First-principles data

BN, (110) film, about 8 Å thick
functional: HSE06@PBE
ionization potential: 7.50 eV